Si0.5Ge0.5(100)-(2×1), with one H on each dimer atom, then modified (added HCl: 3.3 per nm²), recoil ejection of GeH2 from the surface, kick along the outward normal to the group GeH2 as a whole, which has 2 Ge-Ge bonds to the surface and whose Ge lies 3.37 Å below the highest atom, 1.22 nm² cell at 0 K, one trajectory after a recoil of 5.147 eV by r²SCAN molecular dynamics → maximum restoring force on GeH$_{2}$ 3.28 eV/Å, height gain of the GeH$_{2}$ at peak restoring force 0.910 angstrom, polar ejection angle θ of GeH$_{2}$ at the moment of escape 14 deg, lateral kinetic energy of GeH$_{2}$ as it clears the surface 0.02 eV, ro-vibrational KE of GeH$_{2}$ upon detachment from the surface 0.07 eV, slab kinetic energy as GeH$_{2}$ clears the surface 1.04 eV
a free-standing (-111) film of 2 cation layers cut from monoclinic (P21/c) Hf0.5Zr0.5O2, Hf and Zr in alternate planes, with 4 × (O replaced by 2 F) on each face per 44 Å² cell by r²SCAN+rVV10 (remark: not checked against measurements; it may have no barrier to the lower form; only metastable) → bond length averaged over cation layer 1 counting inward from the surface with the higher vacuum level E$_{vac}$ 2.092 angstrom, bond length averaged over cation layer 2 counting inward from the surface with the higher vacuum level E$_{vac}$ 2.089 angstrom
amorphous Ga-Zn oxide (Ga:Zn = 1:2), O atom (of those within 4 Å) whose 1s level changes most at interstitial H (charge -1) by HSE06 on r²SCAN geometries (remark: such values missed their lab check; a learned potential made the glass; some sites include a lasting rearrangement of the glass; most sites probably have a lower form) → site-averaged magnitude of C_Q for ¹⁷O (8 sites) 4.60 MHz, smallest absolute ¹⁷O quadrupole coupling constant C_Q among 8 sites 1.43 MHz, largest absolute ¹⁷O NQCC (C_Q) of 8 oxygen sites 6.52 MHz, SD (1σ) of abs(C_Q) for ¹⁷O over 8 sites 2.00 MHz
CH3C(O)O adsorbed on Ir(211) by RPBE//rev-vdW-DF2 (remark: the same calculation in rev-vdW-DF2 missed its lab check) → formation energy (gas-phase references: CH$_{4}$, H$_{2}$O, H$_{2}$) 1.66 eV
InGaZnO4 (P2/m), Al on Zn's site next to a vacancy of O, with its cations ordered, on the O site with 2 Ga + 2 Zn neighbours at a mean 2.03 Å, net spin 1 μB at charge +2 and 0 μB at charge +1, in a metastable form at charge +2 by r²SCAN + one-dimensional multiphonon theory with HSE06 coupling (remark: one charge is never the lowest (negative U); the pair isn't bound at some charges; from an extrapolated curve; near or past the s-wave limit, so it only shows fast capture; such values missed their lab check badly, and real capture can be far faster) → electron capture cross section by direct multiphonon emission at 300 K for the defect in charge state +2 6e-12 cm²
La–Gd co-doped polar o-phase HfO$_{2}$ (Pca2_1) with La on 3.12% and Gd on 3.12% of cation sites, compensated by vacancies on 1.56% of O sites, stress-free, Hf$_{30}$LaGdO$_{63}$ SQS supercell, one configuration by DFT-LDA (remark: not checked against measurements) → VRH bulk modulus 221 GPa, G$_{VRH}$ 110 GPa
imidazole adsorbed on bare Cu(111), coverage 1.14 per nm², intact by r²SCAN+rVV10 → shortest N(adsorbate)-Cu(surface) bond length 2.01 angstrom, largest change in C–N bond distance upon adsorption -0.012 angstrom
Ag in place of one Co atom 1.9 Å below the ferromagnetic Co(0001) surface by rev-vdW-DF2 (remark: this method missed its lab check on pure metals) → formation energy of substitutional Ag on the Co site, referenced to solid Ag and ferromagnetic solid Co 1.71 eV, segregation energy relative to the equivalent site 4.0 Å below the surface (negative if this site is favored) 0.12 eV